Computed values

We ran DFT (r2SCAN) on CuVO2 [C2/m] and found that its computed band-gap energy is 0.44 eV.
We ran hybrid DFT (HSE06) on Li7VN4 [P-43m] and found that its computed band-gap energy is 3.74 eV.
We ran hybrid DFT (HSE06) on Lu3ZnGa3Si2O14 [P321] and found that its computed band-gap energy is 4.77 eV.
We ran DFT (PBEsol) on CsAu3Se2 [P-3m1] and found that its computed band-gap energy is 1.45 eV.